Crystal; Space group; Case; Functional; Formation energy [eV per atom]
tetragonal F5OSrTi2; #107; -; r²SCAN; -3.5
cubic BaMnNaO6Ru; #216; -; r²SCAN; -1.9
tetragonal F6K2LiSc; #123; -; r2SCAN0; -3.6
spinel Co2MgO4; -; -; r2SCAN+U; -1.8
cubic BaO3Pa; #221; -; r²SCAN; -3.4
SrFeH8; P21/m; no spin; GGA-PBE; -0.2
Eu2SiO4; P21; -; GGA-PBE; -2.9
orthorhombic Mn2O9Ra5; #44; -; r2SCAN+U; -2.5
cubic Ba2O6SrW; #225; -; r²SCAN; -3.0
hexagonal GaS2Zr; #194; -; r²SCAN; -1.1
rhombohedral Pb2SbTe4Tl; #160; -; rev-vdW-DF2; -0.3
Rb2Pt3Te4; P63/mmc; -; r2SCAN+rVV10; -0.6